Calculated properties

According to r2SCAN, the 108 O atoms in amorphous In-Ga-O with In:Ga = 1:2 (defect-free, quenched sample 8) (remark: not checked against measurements; a learned potential made the glass) has a standard deviation of the initial-state O 1s core-level shift across atoms of 0.41 eV, a most negative deviation of the initial-state oxygen 1s binding energy from its mean of -1.18 eV and a maximum ΔE_B(O 1s) (initial-state, relative to the atoms' mean) of 0.97 eV.